{"formula": "bare Ru(0001)", "case": "surface Ru atom (bonded to 9 Ru, and to O of the adsorbate; 0.1 Å above the adsorbate-free surface's top heavy atom; one of 5 alike) beside reacted O3 (split into 3 × O (on Ru)), coverage 0.99 per nm²", "xc": "RPBE ΔSCF on r2SCAN+rVV10 geometries", "remark": "other products may be lower", "Ru 3d5/2 BE (vs. E_F, one-point calibration to experiment) [eV]": 279.95, "E_B(Ru 3d5/2) − E_B(substrate Ru 3d5/2) [eV]": -0.04}